Computed values

Task: estimate the B3LYP-D4/C-PCM with no outer waters result for [Hf(HPO₄)(H₂PO₄)(OH)₃(H₂O)]²⁻(aq) (distorted octahedral, singlet, ligand bound by 2 phosphoryl O, protonated at phosphoryl O ×3; ligand, in any protonation state: phosphate).
Answer: shortest interatomic distance from Hf to the ligand's phosphoryl O 2.110 Å, d_max(Hf–O_phosphoryl) 2.165 Å, shortest distance from Hf to a coordinated hydroxide oxygen 2.013 Å, longest Hf–OH bond length 2.097 Å and Hf–OH2 bond length 2.351 Å